Q: What does PBEsol+D3(BJ) give for Ge1 Li2 S3 (Cc) (remark: doubtful)?
A: The hole mass (harmonic mean over directions) is 0.718 m_e.

Q: What does GGA-PBEsol give for Nb2 O10 Ta1 V1 (Pm)?
A: The hole mass (harmonic mean over directions) is 2.280 m_e.

Task: estimate the RPBE result for Ba2AlTaO6 (Fm-3m).
Answer: hole mass (harmonic mean over directions) 1.177 m_e, shear modulus (Hill average) 84.12 GPa, Young's modulus (Hill average) 212.0 GPa, Poisson's ratio (Hill average) 0.260 and longitudinal speed of sound in a polycrystal 6.014 km/s

Q: What does LDA give for Ca1 Li1 P1 (P6̄2m) (+2% biaxial strain in the (0001) plane)?
A: The hole mass (harmonic mean over directions) is 0.310 m_e.

Task: estimate the GGA-PBE result for F12 Ga1 Rb4 V1 (P3̄m1) (+3% uniaxial strain along [0001]) (remark: doubtful).
Answer: hole mass (harmonic mean over directions) 6.612 m_e

Q: What does GGA-PBEsol give for LiNbCl6 (R-3) (-1.6% uniaxial strain along [0001])?
A: The hole mass (harmonic mean over directions) is 0.992 m_e, the energy relative to the unstrained cell is 0.948 meV/atom and the uniaxial stress, positive in tension is -0.579 GPa.

Task: estimate the GGA-PBEsol result for Mg3 S1 Se2 (P3̄m1).
Answer: hole mass (harmonic mean over directions) 0.401 m_e

Task: estimate the TPSS result for ordered SrI₀.₂₅Br₁.₇₅ (Cm) (remark: doubtful).
Answer: hole mass (harmonic mean over directions) 2.297 m_e

Q: What does GGA-PBEsol give for Hg1 Na4 P2 (R3̄m)?
A: The hole mass (harmonic mean over directions) is 0.729 m_e.

Q: What does rVV10 give for BaSnBr4 (P4/nmm)?
A: The hole mass (harmonic mean over directions) is 1.038 m_e.

Q: What does TPSS give for ordered Zr₀.₅Hf₀.₂₅Ti₀.₂₅O₂ (P1)?
A: The hole mass (harmonic mean over directions) is 2.866 m_e.

Q: What does GGA-PBEsol give for Na3LiCl3I (R3m) (+2% biaxial strain in the (0001) plane, other dimensions held)?
A: The hole mass (harmonic mean over directions) is 0.685 m_e, the energy relative to the unstrained cell is 2.925 meV/atom and the mean in-plane stress, positive in tension is 1.049 GPa.

Task: estimate the mBJ result for ordered Sn₀.₅Si₀.₅O₂ (P2) (+2% uniaxial strain along [010], other dimensions held).
Answer: hole mass (harmonic mean over directions) 7.369 m_e

Q: What does rev-vdW-DF2 give for YGe2SbTe5 (P3m1)?
A: The hole mass (harmonic mean over directions) is 0.155 m_e.

Q: What does revPBE give for tetragonal HfO₂ (remark: doubtful)?
A: The hole mass (harmonic mean over directions) is 1.267 m_e.

Task: estimate the PBE+D3(BJ) result for As4 O3 S3 (C2).
Answer: hole mass (harmonic mean over directions) 1.770 m_e, shear modulus (Hill average) 8.70 GPa, Young's modulus (Hill average) 22.51 GPa and Poisson's ratio (Hill average) 0.293

Task: estimate the GGA-PBE result for ordered WSe₁.₇₅Te₀.₂₅ (P3m1) (-4.5% biaxial strain in the (0001) plane, other dimensions held).
Answer: hole mass (harmonic mean over directions) 0.619 m_e

Task: estimate the LDA result for ordered Ga₀.₅Al₀.₅P₀.₅As₀.₅ (P3m1) (+1% biaxial strain in the (0001) plane, other dimensions held).
Answer: hole mass (harmonic mean over directions) 0.199 m_e, energy relative to the unstrained cell 2.616 meV/atom and mean in-plane stress, positive in tension 1.989 GPa

Task: estimate the rev-vdW-DF2 result for a free-standing 2D crystal of Hf3 S5 Se1 (+1.5% biaxial strain in its plane).
Answer: hole mass (harmonic mean over directions) 0.260 m_e, energy relative to the unstrained cell 5.106 meV/atom and mean in-plane stress, positive in tension 1.381 N/m

Q: What does SCAN give for ordered SrZr₀.₅Ti₀.₅O₃ (Pmm2) (at 6 GPa) (remark: doubtful)?
A: The hole mass (harmonic mean over directions) is 1.373 m_e.

Q: What does MS2 give for Ga2 Ge2 O7 (Fd3̄m)?
A: The hole mass (harmonic mean over directions) is 1.531 m_e.

Q: What does GGA-PBEsol give for ordered In₀.₇₅Al₀.₂₅P₀.₇₅As₀.₂₅ (Aem2) (-0.5% uniaxial strain along [010])?
A: The hole mass (harmonic mean over directions) is 0.163 m_e, the energy relative to the unstrained cell is 0.221 meV/atom and the uniaxial stress, positive in tension is -0.465 GPa.

Q: What does rVV10 give for Bi3 Ge1 Sb1 Te7 (P3m1)?
A: The hole mass (harmonic mean over directions) is 0.085 m_e.

Task: estimate the LDA result for Mg2 O6 Si1 Ti1 (R3) (+1.6% biaxial strain in the (10-10) plane).
Answer: hole mass (harmonic mean over directions) 1.676 m_e

Q: What does r²SCAN give for Zn2SSe (P3m1) (+2.25% biaxial strain in the (0001) plane, other dimensions held)?
A: The hole mass (harmonic mean over directions) is 0.378 m_e, the energy relative to the unstrained cell is 10.34 meV/atom and the mean in-plane stress, positive in tension is 3.497 GPa.

Task: estimate the SCAN result for ordered AlAs₀.₇₅P₀.₂₅ (P4̄3m).
Answer: hole mass (harmonic mean over directions) 0.283 m_e, shear modulus (Hill average) 45.73 GPa, Young's modulus (Hill average) 114.9 GPa, elastic constant C11 118.6 GPa and elastic constant C12 58.29 GPa

Task: estimate the GGA-PBE result for Ga1 O6 Sb1 Sr2 (I4/m) (remark: doubtful).
Answer: hole mass (harmonic mean over directions) 1.319 m_e

Q: What does optB88-vdW give for WMoTe4 (P-6m2) (remark: doubtful)?
A: The hole mass (harmonic mean over directions) is 1.251 m_e.

Q: What does WC give for zinc-blende AlP (F-43m) (+1.6% biaxial strain in the (111) plane)?
A: The hole mass (harmonic mean over directions) is 0.338 m_e.

Task: estimate the GGA-PBEsol result for LaYO3 (C2/m) (-2% biaxial strain in the (001) plane).
Answer: hole mass (harmonic mean over directions) 1.859 m_e, energy relative to the unstrained cell 10.54 meV/atom and mean in-plane stress, positive in tension -5.640 GPa

Task: estimate the AM05 result for Li4AsH (I41/a) (-2.25% uniaxial strain along [001]).
Answer: hole mass (harmonic mean over directions) 1.025 m_e, energy relative to the unstrained cell 1.689 meV/atom and uniaxial stress, positive in tension -1.350 GPa

Q: What does GGA-PBEsol give for a sheet of W2MoS6 (+0.5% biaxial strain in its plane) (remark: doubtful)?
A: The hole mass (harmonic mean over directions) is 0.452 m_e.